First-principles data

We ran r2SCAN on Mg2Pd2Zn3 (space group C2/m) and found that its intraband plasma frequency is 7.18 eV, its root-mean-square Fermi velocity is 9.66 ×10⁵ m/s, its product of resistivity and mean free path is 9.67 ×10⁻¹⁶ Ω m², its ω_p,min is 6.51 eV, its max. plasma freq. is 7.61 eV and its ρλ product along the best axis is 8.84 ×10⁻¹⁶ Ω m².
We ran r2SCAN on CaTi2Pt2 (space group No. 139) and found that its intraband plasma frequency is 2.96 eV, its root-mean-square Fermi velocity is 3.53 ×10⁵ m/s, its product of resistivity and mean free path is 21.7 ×10⁻¹⁶ Ω m², its ω_p,min is 2.78 eV, its max. plasma freq. is 3.28 eV and its ρλ product along the best axis is 16.3 ×10⁻¹⁶ Ω m².